DFT results

formula  system  theory  q_Bader of the reacting Ga atom at the TS [e]  q_Bader of the reacting H atom at the TS [e]
clean (10-10) surface of GaN  reaction NH3 → NH2* + H* (dissociative adsorption), 0.99 nm² cell  r²SCAN+rVV10  1.68  0.51